r²SCAN+U gives trilayer nickelate La438 a magnetization M of 0.00 Bohr magnetons per atom. DFT-HSE06 predicts that calcium chloride iodide (space group R-3m) has a theoretical bandgap energy of 5.10 eV.